Task: estimate the ωB97M-V//ωB97X-D3(BJ) result for gaseous Mn(CO)5 (name: pentacarbonylmanganese).
Answer: Mn 3d contribution to the orbital from which the electron is removed in vertical ionisation 44 %, C 2p contribution to the orbital from which the electron is removed in vertical ionisation 29 %, O 2p contribution to the orbital from which the electron is removed in vertical ionisation 15 %, C 2s contribution to the orbital from which the electron is removed in vertical ionisation 4 %, contribution from outside the free atoms' occupied shells to the orbital emptied by vertical ionisation 5 % and root-mean-square radius of the orbital emptied on vertical ionisation 1.7 angstrom